HfTa2W3 in R3m
functional: DFT-r2SCAN
density: 16.72 g/cm³
cohesive energy: 7.79 eV/atom
states at Fermi level: 0.339 per eV per atom